DFT results

With PET-OMat-S (machine-learned potential), we obtain for W₂Nb in C2/m, #12 a lowest zone-center optical phonon frequency (negative if imaginary) of 144.3 cm⁻¹. With HSE06, we obtain for H4NF in P-43m (+3% shear strain between [110] and [001]) a calculated band gap Eg of 8.6 eV. With r²SCAN, we obtain for Cu₂Mo in P6/mmm, #191 a calculated density of 9.670 g/cm3, a mean distance to the closest neighbouring atom of 2.452 Å, a lattice parameter a of 4.211 Å, a cell parameter along the c axis of 2.494 Å and a mean distance d_avg of the 14 nearest atoms from the Mo site of 2.698 Å. Calculations on Nb₄Te₅S₃ in Cm, #8 with r2SCAN+D3(BJ) yield a density of states within about 0.4 eV of the Fermi energy of 0.532 states/eV per atom, a highest Γ-point phonon frequency of the simulation cell of 328.3 cm⁻¹ and an energy relative to the composition-weighted average of NbTe₂ and NbS₂ in their P3̄m1 forms of 7.131 meV atom⁻¹.